Task: estimate the r2SCAN+U+rVV10 result for Br6 Cu2 Hg1 [C2/c, monoclinic].
Answer: net magnetization 0.0 μB/atom

Task: estimate the r2SCAN+rVV10 result for RbCdI3·H2O [Cc, monoclinic].
Answer: compression modulus 13 GPa

Task: estimate the r2SCAN result for C3 Mo2 Ti2 [C2/m, monoclinic].
Answer: L* 78, CIELAB a* 0.00, CIE b* 7 and colour coordinate C* (CIELAB) 7

Q: What does r2SCAN give for Al1 Cu1 Ir1 Ta1 [F-43m, cubic]?
A: The conduction-band effective mass is 0.37 m_e.

Task: estimate the r2SCAN+rVV10 result for C12H18 [P-1, triclinic].
Answer: stiffness matrix element C44 7.8 GPa, stiffness matrix element C55 8.6 GPa, stiffness matrix element C66 15.3 GPa, stiffness matrix element C14 -1.2 GPa, stiffness matrix element C15 -0.4 GPa and stiffness matrix element C16 -5.2 GPa

Task: estimate the r2SCAN shifted to the HSE06 gap result for Cu1 Fe1 Rh4 Se8 [F-43m, cubic].
Answer: 589 nm absorption coefficient due to k-conserving transitions 42 per μm and η_max of an ideal 0.5 μm thick solar cell (direct transitions only) 27.8 %

Q: What does r2SCAN give for Au1 Ca3 Zn3 [C2/m, monoclinic]?
A: The nearest-neighbour spacing d(Zn–Zn) is 2.54 Å, the shortest Au–Zn bond length is 2.61 Å and the shortest Ca–Zn bond length is 3.09 Å.

Task: estimate the r2SCAN+rVV10 result for Ca3 Lu1 Sb3 [Cc, monoclinic].
Answer: E_hull 7 meV atom⁻¹, cohesive energy of the solid 4.05 eV atom⁻¹, mass density 5.45 g/cm3 and formation energy per atom including spin-orbit coupling -1.243 eV atom⁻¹

Task: estimate the r2SCAN result for La2MgCu4Si3 [P-4m2].
Answer: lanthanum 5d occupation number per atom 2.5, mean energy of the filled lanthanum 5d states measured from the Fermi level -2.44 eV, lanthanum 4f occupation number per atom 0.2, mean energy of the filled lanthanum 4f states measured from the Fermi level -1.91 eV, copper 3d occupation number per atom 9.7 and mean energy of the filled copper 3d states measured from the Fermi level -3.45 eV

Q: What does r2SCAN give for NiCo2S4 [Fd-3m]?
A: The zz component of the Ni electric-field-gradient tensor in its principal axis system is 0.00 ×10²¹ V/m², the zz component of the Co electric-field-gradient tensor in its principal axis system is -3.03 ×10²¹ V/m², the η_Q(Co) is 0.00, the magnitude of the Co quadrupole coupling constant is 30.7 MHz, the highest zero-field quadrupole resonance frequency of the Co nuclei is 6.59 MHz and the zz component of the S electric-field-gradient tensor in its principal axis system is 0.36 ×10²¹ V/m².

Q: What does r2SCAN+rVV10 give for C28H24O4S4 [P-1, triclinic]?
A: The electron effective mass along an axis tilted 21 degrees from [10−1] is 3.4 m_e, the electron effective mass along an axis tilted 12 degrees from [1−11] is 6.9 m_e and the m_e* at 16° from b is 13 m_e.

Q: What does r2SCAN give for La2 O6 Ru1 Zn1 [R-3, rhombohedral]?
A: The net magnetization is 0.2 μB/atom.